Simulation summary

Al2SiTe (I-42d) by HSE06+D3 → magnetic moment 0.00 μ_B/atom
Ho2Pt8B (112) (Pm) by r²SCAN → surface energy γ 1.60 J m-2
Cu2Ga2TeSe3 (C2) by AMSET without the carriers' screening of phonons (r²SCAN's bands fitted to HSE06's, with spin-orbit coupling) → S (AMSET, n_e = 10¹⁹ cm⁻³, T = 900 K) -187 μV K⁻¹, Fröhlich scattering rate for electrons in the pristine material at 900 K 39.6 per ps, Fröhlich scattering fraction for electrons in the impurity-free crystal at 900 K 90 %, σ (AMSET, n_e = 10¹⁹ cm⁻³, T = 900 K) 280 S/cm
Cu2HfIn (Fm-3m) by r²SCAN → volumetric mass density 10.94 g/cc, energy relative to competing phases -10 meV/atom, cohesive energy of the solid 4.37 eV per atom, DOS at the Fermi level 0.30 per eV per atom